Simulation summary

At the DFT-HSE06 level, monoclinic Ag5Au2 (C2/m) (under biaxial strain of +2% in the (100) plane) shows a density of states within about 0.2 eV of the Fermi level of 0.229 states/eV per atom.